Computed values

1. SrPdH₆ [R3̄m, rhombohedral]: PET-MAD-S 1.6 (machine-learned potential) E_form -0.26 eV per atom
2. CaCu₂As₂ [I4/mmm, tetragonal]: PET-OMat-S (machine-learned potential) cell volume per atom 18.1 Å^3/atom